Simulation summary

Within revTPSS, ordered Sc₀.₅Al₀.₅N (space group P4/mmm) (remark: doubtful: it includes the strain energy of another functional's geometry) is found to have an energy of mixing from ScN and AlN in the Fm-3m structure of 208.3 meV/atom.